Compound	Symmetry	Theory	Result
NiO6ReSr2	I4/m	r2SCAN+U	CIELAB lightness 49; redness (a*) -2; CIE b* -4; chroma in the CIE L*a*b* colour space 4
Ni6InTe2	I4mm	r²SCAN	E_form -0.11 eV atom⁻¹